A C atom (in C4H10O3P; bonded to 2 H, C and P) of reacted BuPO3H2 (split into C4H10O3P (on Si) and H (on O)) on dehydrated amorphous SiO$_{2}$ with strained, exposed Si sites and 1.4 free OH/nm² (adsorption density 0.69 nm⁻²) was studied in r2SCAN+rVV10 (remark: one small patch, and a learned potential made the glass; the surface is metastable, as it has a lower form; other products may be lower), where its bond distance R(C–H) equals 1.09 angstrom, its d_C-C equals 1.53 angstrom, its bond distance R(C–P) equals 1.78 angstrom and its height z (z = 0 at the top heavy atom of the adsorbate-free surface) equals 2.5 angstrom. A C atom (in C7H5CoO2; bonded to H, 2 C and Co; one of 5 alike) of reacted CoCp(CO)2 (inserted into a surface Si-Si bond) on F-terminated Si(100)-(2×1) (one F per dimer atom) (adsorption density 0.85 nm⁻²) was studied in r2SCAN+rVV10 (remark: other products may be lower), where its bond distance R(C–H) equals 1.08 angstrom, its d$_{min}$(C–C) equals 1.42 angstrom, its maximum bond distance r$_{max}$(C–C) equals 1.43 angstrom, its bond distance R(C–Co) equals 2.06 angstrom and its height z (z = 0 at the top heavy atom of the adsorbate-free surface) equals 2.0 angstrom. A C atom (bonded to H and 2 C, and to Mo of the surface) of intact adsorbed (benzene)(1,3-cyclohexadiene)ruthenium on bare Mo(110) surface (adsorption density 0.89 nm⁻²) was studied in r2SCAN+rVV10 (remark: partly dissociated, with a bond stretched by over 18%), where its bond distance R(C–H) equals 1.09 angstrom, its d$_{min}$(C–C) equals 1.48 angstrom, its maximum bond distance r$_{max}$(C–C) equals 1.49 angstrom, its C–Mo(surf) bond length equals 2.15 angstrom and its height z (z = 0 at the top heavy atom of the adsorbate-free surface) equals 2.2 angstrom. Within r2SCAN+rVV10, a C atom (bonded to 3 H and Pt; 6.3 Å above the adsorbate-free surface's top heavy atom) of intact adsorbed Pt(MeCp)Me3 on clean Si-Co-Si trilayer-terminated CoSi$_{2}$(111) (adsorption density 0.91 nm⁻²) is found to have a bond distance R(C–H) of 1.09 angstrom and a bond distance R(C–Pt) of 2.05 angstrom. Within r2SCAN+rVV10, a C atom (bonded to H and 2 C) of intact adsorbed acetylacetone (enol) on bare Al(111) (coverage 0.91 per nm²) is found to have a bond distance R(C–H) of 1.08 angstrom, a d$_{min}$(C–C) of 1.35 angstrom, a maximum bond distance r$_{max}$(C–C) of 1.48 angstrom and a height z (z = 0 at the top heavy atom of the adsorbate-free surface) of 3.1 angstrom. A C atom (bonded to 2 H, N and C; one of 2 alike) of intact adsorbed trimethyl(pyrrolidino)silane on bare Ru(0001) surface (adsorption density 0.99 nm⁻²) was studied in r2SCAN+rVV10, where its bond distance R(C–H) equals 1.10 angstrom, its bond distance R(C–N) equals 1.51 angstrom, its d_C-C equals 1.51 angstrom and its height z (z = 0 at the top heavy atom of the adsorbate-free surface) equals 2.9 angstrom. Within r2SCAN+rVV10, a C atom (bonded to 2 H and 2 C; one of 2 alike) of intact adsorbed trimethyl(pyrrolidino)silane on hydroxylated m-HfO$_{2}$($\bar{1}$11) slab with 2.3 singly coordinated and 2.3 bridge-bonded OH groups per nm² of surface (adsorption density 0.76 nm⁻²) is found to have a bond distance R(C–H) of 1.09 angstrom, a d_C-C of 1.53 angstrom and a height z (z = 0 at the top heavy atom of the adsorbate-free surface) of 1.8 angstrom. A C atom (bonded to H, 2 C and Ru; one of 8 alike) of intact adsorbed RuCp2 on bare β-Si3N4(0001) (coverage 0.67 per nm²) was studied in r2SCAN+rVV10 (remark: the surface is metastable, as it has a lower form; partly dissociated, with a bond stretched by over 18%), where its bond distance R(C–H) equals 1.08 angstrom, its d_C-C equals 1.43 angstrom, its bond distance R(C–Ru) equals 2.16 angstrom and its height z (z = 0 at the top heavy atom of the adsorbate-free surface) equals 2.9 angstrom. A C atom (bonded to H, 2 C and Mg, and to Ir of the surface) of intact adsorbed MgCp2 on p(2×2)-O/Ir(111) (0.25 ML, fcc hollow) (adsorption density 0.98 nm⁻²) was studied in r2SCAN+rVV10 (remark: partly dissociated, with a bond stretched by over 18%), where its bond distance R(C–H) equals 1.10 angstrom, its d_C-C equals 1.46 angstrom, its bond distance R(C–Mg) equals 2.50 angstrom, its C–Ir(surf) bond length equals 2.30 angstrom and its height z (z = 0 at the top heavy atom of the adsorbate-free surface) equals 1.2 angstrom. Within r2SCAN+rVV10, a C atom (bonded to H and 2 C) of gaseous trifluoroacetylacetone (enol) (Htfac) (isolated molecule) is found to have a bond distance R(C–H) of 1.08 angstrom, a d$_{min}$(C–C) of 1.38 angstrom and a maximum bond distance r$_{max}$(C–C) of 1.41 angstrom. Within r2SCAN+rVV10, a C atom (in C8H10O2Ru; bonded to 2 H, C and Ru; one of 2 alike) of reacted tricarbonyl(2,3-dimethylbutadiene)ruthenium (split into C8H10O2Ru (on W) and CO (on W)) on bare W(110) surface (adsorption density 0.88 nm⁻²) (remark: other products may be lower) is found to have a bond distance R(C–H) of 1.08 angstrom, a d_C-C of 1.41 angstrom, a bond distance R(C–Ru) of 2.21 angstrom and a height z (z = 0 at the top heavy atom of the adsorbate-free surface) of 4.1 angstrom. Within r2SCAN+rVV10, a C atom (bonded to 2 H and 2 C; C-C 1.53 Å; one of 4 alike) of gaseous (1,5-cyclooctadiene)(ethylcyclopentadienyl)iridium (Ir(EtCp)(cod)) (isolated, in vacuum) is found to have a bond distance R(C–H) of 1.09 angstrom. A C atom (bonded to 3 H and C; one of 2 alike) of intact adsorbed AlMe2(OiPr) on AlN(0001), with NH2 on three in four of the top Al atoms and NH3 on the rest (coverage 1.00 per nm²) was studied in r2SCAN+rVV10 (remark: the slab has an unscreened polarization field), where its bond distance R(C–H) equals 1.09 angstrom, its d_C-C equals 1.52 angstrom and its height z (z = 0 at the top heavy atom of the adsorbate-free surface) equals 3.3 angstrom. Within r2SCAN+rVV10, a C atom (in C2H6In; bonded to 3 H and In; one of 2 alike) of the adsorbed product of the step O-H* + InMe3 → O-InMe2* + CH4 on hydroxylated (0001) surface of α-Al$_{2}$O$_{3}$ with a bridging OH density of 15.3 nm⁻² (adsorption density 0.73 nm⁻²) (remark: the product may have lower forms) is found to have a bond distance R(C–H) of 1.09 angstrom, a bond distance R(C–In) of 2.20 angstrom and a height z (z = 0 at the top heavy atom of the adsorbate-free surface) of 2.9 angstrom. A C atom (bonded to H, N and 2 C; one of 2 alike) of gaseous (diisopropylamino)silane (SiH3(NiPr2)) (isolated molecule) was studied in r2SCAN+rVV10, where its bond distance R(C–H) equals 1.09 angstrom, its bond distance R(C–N) equals 1.47 angstrom and its d_C-C equals 1.53 angstrom. Within r2SCAN+rVV10, a C atom (bonded to H, 2 C and Pt; C-C 1.41 to 1.43 Å, C-Pt 2.33 Å; one of 2 alike) of gaseous trimethyl(methylcyclopentadienyl)platinum (Pt(MeCp)Me3) (isolated, in vacuum) is found to have a bond distance R(C–H) of 1.08 angstrom. Within r2SCAN+rVV10, a C atom (bonded to 3 H and C; one of 6 alike) of gaseous tris(acetylacetonato)iridium (Ir(acac)3) (isolated, in vacuum) is found to have a bond distance R(C–H) of 1.09 angstrom and a d_C-C of 1.50 angstrom. A C atom (in C4H4S; bonded to H and 2 C, and to Rh of the surface; one of 2 alike) of reacted thiophene (rearranged) on bare Rh(111) surface (adsorption density 1.01 nm⁻²) was studied in r2SCAN+rVV10 (remark: other products may be lower), where its bond distance R(C–H) equals 1.09 angstrom, its d$_{min}$(C–C) equals 1.42 angstrom, its maximum bond distance r$_{max}$(C–C) equals 1.46 angstrom, its C–Rh(surf) bond length equals 2.14 angstrom and its height z (z = 0 at the top heavy atom of the adsorbate-free surface) equals 2.1 angstrom. A C atom (bonded to H and 2 C; the 3rd highest in binding energy of 3 such; one of 2 alike) of gaseous ethylbenzene (PhEt) (isolated, in vacuum) was studied in r2SCAN+rVV10, where its bond distance R(C–H) equals 1.09 angstrom and its d_C-C equals 1.39 angstrom. Within r2SCAN+rVV10, a C atom (bonded to 3 H and P; one of 3 alike) of gaseous trimethyl(trimethylphosphine)gold (AuMe3(PMe3)) (isolated molecule) is found to have a bond distance R(C–H) of 1.09 angstrom and a bond distance R(C–P) of 1.82 angstrom. A C atom (in CHF2; bonded to H and 2 F, and to Si of the surface) of reacted CF2 (turned into CHF2 (with H from the slab, on Si)) on 4H-SiC(0001) slab with one H atom bonded to each top-layer Si atom (adsorption density 1.02 nm⁻²) was studied in r2SCAN+rVV10 (remark: other products may be lower), where its bond distance R(C–H) equals 1.10 angstrom, its bond distance R(C–F) equals 1.38 angstrom, its C–Si(surf) bond length equals 1.94 angstrom and its height z (z = 0 at the top heavy atom of the adsorbate-free surface) equals 2.0 angstrom. A C atom (bonded to H, C and N, and to Ta of the surface; one of 2 alike) of intact adsorbed pyridine on bare cubic TaN(100), distorted (coverage 0.65 per nm²) was studied in r2SCAN+rVV10 (remark: the thin slab distorts; the surface is metastable, as it has a lower form), where its bond distance R(C–H) equals 1.09 angstrom, its d_C-C equals 1.37 angstrom, its bond distance R(C–N) equals 1.41 angstrom, its C–Ta(surf) bond length equals 2.77 angstrom and its height z (z = 0 at the top heavy atom of the adsorbate-free surface) equals 1.8 angstrom. A C atom (bonded to H, 2 C and Ru; one of 10 alike) of intact adsorbed RuCp2 on pristine am-InGaZnO$_{4}$ surface (adsorption density 0.86 nm⁻²) was studied in r2SCAN+rVV10 (remark: one small patch, and a learned potential made the glass; a bond of the surface opens), where its bond distance R(C–H) equals 1.08 angstrom, its d$_{min}$(C–C) equals 1.42 angstrom, its maximum bond distance r$_{max}$(C–C) equals 1.43 angstrom, its bond distance R(C–Ru) equals 2.21 angstrom and its height z (z = 0 at the top heavy atom of the adsorbate-free surface) equals 1.1 angstrom. Within r2SCAN+rVV10, a C atom (bonded to 3 H and C; one of 2 alike) of gaseous isopropoxodimethylindium (InMe2(OiPr)) (isolated molecule) is found to have a bond distance R(C–H) of 1.09 angstrom and a d_C-C of 1.52 angstrom. Within r2SCAN+rVV10, a C atom (bonded to 3 H and C) of intact adsorbed EtOH on bare (110) face of NiAl (adsorption density 1.08 nm⁻²) is found to have a bond distance R(C–H) of 1.09 angstrom, a d_C-C of 1.51 angstrom and a height z (z = 0 at the top heavy atom of the adsorbate-free surface) of 3.6 angstrom. Within r2SCAN+rVV10, a C atom (bonded to 3 H and Si; one of 6 alike) of intact adsorbed SiMe3(NHSiMe3) on ($\bar{1}$11)-oriented monoclinic ZrO$_{2}$ after surface hydroxylation (4.5 × 10¹⁴ OH/cm² in bridging sites) (adsorption density 0.75 nm⁻²) (remark: a bond of the surface opens) is found to have a bond distance R(C–H) of 1.09 angstrom, a bond distance R(C–Si) of 1.88 angstrom and a height z (z = 0 at the top heavy atom of the adsorbate-free surface) of 3.8 angstrom. A C atom (bonded to H and 2 C; C-C 1.35 to 1.46 Å; the higher in binding energy of 2 such) of gaseous 1-ethylcyclopentadiene (EtCpH) (isolated, in vacuum) was studied in r2SCAN+rVV10, where its bond distance R(C–H) equals 1.08 angstrom.